Simulation summary

Compound, Symmetry, Case, Theory, Remark, Result
Y6Se2S3, P-1, -, PBEsol, doubtful: it relaxed to a cell whose proportions differ from the given one's by over 8%, DOS within ~0.4 eV of E_F 0.589 states/eV per atom
monoclinic BaGaSnSb3, "P2_1/m, monoclinic", -, PBEsol, -, DOS within ~0.4 eV of E_F 0.253 states/eV per atom; Voigt–Reuss–Hill shear modulus 15.07 GPa; Hill Young's modulus E_H 38.39 GPa; Voigt-Reuss-Hill Poisson ratio ν_VRH 0.273; longitudinal sound velocity v_l (polycrystalline) 2.828 km s⁻¹; isotropic aggregate V_S 1.580 km s⁻¹
BaPd2Bi3, R-3m, "neutral Pd vacancy (next to 6 Bi), 24-atom cell", HSE06, -, DOS within ~0.4 eV of E_F 0.311 states/eV per atom
IrAl2O6, P42/mnm, "Zn substituting for Al, 1 in 8", r²SCAN+SOC, -, DOS within ~0.4 eV of E_F 0.371 states/eV per atom
hexagonal TiPdSi, "P-62m, hexagonal", "manganese substitutional on titanium (MnTi), 1 in 9", r²SCAN+SOC, -, DOS within ~0.4 eV of E_F 0.578 states/eV per atom; net μ_spin per cell 2.688 Bohr magnetons; largest local magnetic moment (spin contribution) 3.884 Bohr magnetons; largest single-atom μ_orb (magnitude) 0.003 Bohr magnetons
monoclinic W2V2S2Te5Se, "Cm, monoclinic", -, LDA, -, DOS within ~0.4 eV of E_F 0.551 states/eV per atom
TiRu2Ni2Al3, Amm2, "Co substituting for Ru, 25% Co", HSE06, "doubtful: the k-mesh, or the interpolation on it, may be too coarse", DOS within ~0.4 eV of E_F 0.306 states/eV per atom
tetragonal Sr2CoO2Br2, "I4/mmm, tetragonal", "chlorine substitutional on oxygen (ClO), 1 in 10", BEEF-vdW, -, DOS within ~0.4 eV of E_F 0.316 states/eV per atom; spin polarization near the Fermi level -73.05 %; net μ_spin per cell 11.41 Bohr magnetons; largest local magnetic moment (spin contribution) 2.089 Bohr magnetons
Ta5MoN6, P31m, -, PBEsol, -, DOS within ~0.4 eV of E_F 0.321 states/eV per atom
monoclinic NbWS4, "Cm, monoclinic", "tantalum substitutional on niobium (TaNb) (site 1 of 2), 1 in 6", rVV10, -, DOS within ~0.4 eV of E_F 0.372 states/eV per atom
rhombohedral PtCu3Al, "R3m, rhombohedral", "neutral antisite platinum on the copper sublattice (PtCu) (next to 3 Al, 6 Cu and 3 Pt), 35-atom cell", HISS, -, DOS within ~0.4 eV of E_F 0.296 states/eV per atom
monoclinic Zr6Ru5Pd, "C2/m, monoclinic", -, r2SCAN, -, DOS within ~0.4 eV of E_F 0.535 states/eV per atom
B20 PtAl, P213, "Ag substituting for Pt, 1 in 16", r²SCAN+SOC, -, DOS within ~0.4 eV of E_F 0.115 states/eV per atom
Ti4SiC2Sb, P-6m2, "neutral C vacancy, 32-atom cell", PBEsol, -, DOS within ~0.4 eV of E_F 0.568 states/eV per atom
cubic Ta3Pt, "Pm-3n, cubic", -, r2SCAN, -, DOS within ~0.4 eV of E_F 0.954 states/eV per atom
Fe3Pt5Co2, P2/m, -, r2SCAN, -, DOS within ~0.4 eV of E_F 0.553 states/eV per atom; spin polarization near the Fermi level -49.74 %; largest local magnetic moment (spin contribution) 3.350 Bohr magnetons